According to evGW@r2SCAN, CrSCl [Pmmn] (remark: doubtful) has a computed band gap of 2.58 eV. According to DFT-PBEsol, α-Mg2C3 (biaxial ε_∥ = +2%, (001) plane) has a computed smallest direct gap of 2.323 eV.